DFT results

With r2SCAN+rVV10, we obtain for tetragonal PtLiK2F5 (P4/mmm) a cell volume per atom of 14 Å3/atom. Calculations on tetragonal Ca2AsN (I4/mmm) with r²SCAN yield a cell volume per atom of 22 Å3/atom.